We ran r2SCAN+rVV10 on polar orthorhombic Pca2₁ Hf0.5Zr0.5O2 with a proton bound to O at the 180° domain wall on (100) (with the tetragonal pattern reversed and the polar layers in register, cations ordered in planes that alternate along c, charge +1, defect at (0.25, 0.75, 0.25) of the non-polar parent's cell, 3-fold O site, one defect per 51 Å² of wall, wall moving with oxygen crossing the cation plane) (remark: not checked against measurements) and found that its domain-wall motion barrier without the defect, for the same wall area is 0.112 eV. When La_Hf–V_O complex at the 180° (100) domain wall in orthorhombic Pca2_1 Hf0.5Zr0.5O2 (with the tetragonal pattern reversed and the polar layers in register, cations ordered in planes that alternate along c, charge +1, defect at (0, 0, 0) and (0.25, -0.25, 0.25) of the non-polar parent's cell, 3-fold O site, one defect per 51 Å² of wall, wall moving with oxygen crossing the cation plane) is calculated with LDA on r2SCAN+rVV10 geometries (remark: not checked against measurements), the domain-wall motion barrier without the defect, for the same wall area is 0.138 eV. We ran r2SCAN on r2SCAN+rVV10 geometries on H(O) substitutional point defect at the 180° domain wall with (010) wall plane in FE orthorhombic Pca2_1 HfO2 (tetragonal order retained and polar layers in registry across the DW, defect charge +1, site (0.25, 0.25, 0.25) of the nonpolar reference cell, O site coordination 4, 1 defect/53 Å² of DW, DW propagation by intra-tetrahedral O displacement) (remark: not checked against measurements) and found that its domain-wall motion barrier without the defect, for the same wall area is 0.282 eV. We ran PBEsol on r2SCAN+rVV10 geometries on Si(Hf) substitutional point defect at the 180° domain wall with (010) wall plane in FE orthorhombic Pca2_1 HfO2 (wall without tetragonal-mode reversal or polar-layer shift, moving with O kept inside its cation tetrahedron, one q = 0 defect per 53 Å² of wall, located at (0, 0, 0) in the non-polar parent cell) (remark: not checked against measurements) and found that its domain-wall motion barrier without the defect, for the same wall area is 0.234 eV. We ran PBEsol on r2SCAN+rVV10 geometries on Zr dopant on the Al sublattice at the (21-30)-plane 180° domain wall in wurtzite AlN (stepped IDB* (a kink each 2½ cells), propagating through movement of those kinks, net defect charge +1, one defect in each 82 Å² of wall) (remark: not checked against measurements) and found that its domain-wall motion barrier without the defect, for the same wall area is 0.940 eV. We ran LDA on r2SCAN+rVV10 geometries on Mg dopant on the Al sublattice at the (10-10)-plane 180° domain wall in wurtzite AlN (zigzag-type IDB*, defect charge state -1, defect coverage of one per 93 Å² of wall, planar wall displacement) (remark: not checked against measurements) and found that its domain-wall motion barrier without the defect, for the same wall area is 2.976 eV. We ran r2SCAN on r2SCAN+rVV10 geometries on Al(Hf) substitutional point defect at the 180° domain wall with (010) wall plane in FE orthorhombic Pca2_1 Hf0.5Zr0.5O2 (with tetragonal displacements inverted across the wall and no slip of the polar layers, giving local Pbca order, alternating cation planes normal to c, charge state -1, defect occupying (0, 0, 0) in reduced coordinates of the nonpolar parent, 53 Å² of wall per defect, wall motion taking oxygen across the cation plane) (remark: not checked against measurements) and found that its domain-wall motion barrier without the defect, for the same wall area is 0.774 eV. When Al_Hf–V_O complex at the 180° (100) domain wall in orthorhombic Pca2_1 HfO2 (with the tetragonal pattern reversed and the polar layers in register, charge +1, defect at (0, 0, 0) and (0.25, -0.25, -0.25) of the non-polar parent's cell, 3-fold O site, one defect per 51 Å² of wall, wall moving with oxygen crossing the cation plane) is calculated with HSE06 on r2SCAN+rVV10 geometries (remark: not checked against measurements), the domain-wall motion barrier without the defect, for the same wall area is 0.097 eV.